First-principles data

| formula | system | functional | remark | result |
|---|---|---|---|---|
| atomic H on OH-terminated amorphous SiO2 (4.1 OH nm⁻²) | surface concentration 0.69E14 cm-2 | r²SCAN+rVV10 | one small patch, and a learned potential made the glass; the surface is metastable, as it has a lower form | shortest adsorbate-surface H(ads)···O(surf) contact (non-bonded) 2.79 Å |
| SiMe4 adsorbed on 4H-SiC(0001), with one OH on each top Si atom | adsorbed without dissociation, 1.02/nm² | r²SCAN+rVV10 | an idealized termination | shortest adsorbate-surface H(ads)···O(surf) contact (non-bonded) 2.48 Å |
| C2H4 adsorbate on a hydroxylated α-Al2O3(0001) surface with a bridging OH coverage of 15.3 per nm² | adsorbed without dissociation, 0.73/nm² | r²SCAN+rVV10 | - | shortest adsorbate-surface H(ads)···O(surf) contact (non-bonded) 2.33 Å; largest adsorption-induced change in C-H bond length 0.004 Å; largest change in C-C bond length on adsorption 0.003 Å |
| benzotriazole adsorbed on bare α-MoO3(010) | coverage 0.77 per nm², intact | r²SCAN+rVV10 | the gap nearly closes, so it's sensitive to the cell and method | shortest adsorbate-surface H(ads)···O(surf) contact (non-bonded) 2.47 Å |